DFT results

hybrid DFT (HSE06) run on Si7C4Ge3 (space group P1) finished: N(E) within ~0.4 eV of E_F = 0.065 states/eV per atom
optB88-vdW run on ZrVSe4 (space group P21), (100) surface, 11.1 Å film (remark: doubtful: it includes the strain energy of another functional's geometry) finished: E_surf = 0.05 J m-2